First-principles data

K2CdBr2F2 in I4/mmm was studied in r2SCAN+rVV10, where its average QTAIM charge of K equals 0.86 e, its average QTAIM charge of Cd equals 1.31 e, its average QTAIM charge of Br equals -0.70 e and its average QTAIM charge of F equals -0.82 e.
Within r2SCAN+rVV10, In3SnSe6 in P21/m (remark: elastically unstable) is found to have a stiffness coefficient c44 of 16.4 GPa, a stiffness coefficient c55 of 16.0 GPa, a stiffness coefficient c66 of -4.4 GPa, a stiffness coefficient c15 of -5.4 GPa, a stiffness coefficient c25 of -0.8 GPa and a stiffness coefficient c35 of -9.5 GPa.
Within DFT (r2SCAN), TlCd2Ca3 in Cmmm, No. 65 is found to have a cell volume per atom of 28.0 Å³/atom.
Within DFT (r2SCAN), AlPd4Mn in C2/m, No. 12 is found to have a zz component of the Mn electric-field-gradient tensor in its principal axis system of 0.50 ×10²¹ V/m², a Mn quadrupolar asymmetry parameter ηQ of 0.78, a modulus of the manganese nuclear quadrupole coupling e²Qq/h of 3.96 MHz, a highest nuclear quadrupole resonance frequency of manganese of 1.08 MHz, a zz component of the Al electric-field-gradient tensor in its principal axis system of -0.46 ×10²¹ V/m² and an Al quadrupolar asymmetry parameter ηQ of 0.93.